1. tetragonal barium copper tin germanide (BaCuSnGe₂) (I4mm, no. 107): DFT-r2SCAN formation energy -0.37 eV/atom
2. SrCaCd2 (Fm-3m): optPBE-vdW (remark: without LO-TO splitting) highest zone-center phonon 142 cm-1
3. rhombohedral Al4C3 (R-3m), +1% biaxial strain in the (10-10) plane: DFT-PBEsol computed band gap 1.12 eV [experimental value: unstrained Al4C3 (R-3m): band gap = 3.0 eV (approximate value)]
4. cubic spinel CdIn₂O₄, -0.5% [001] uniaxial strain: DFT-PBEsol lowest optical phonon at the zone centre (negative if imaginary) 81.28 cm⁻¹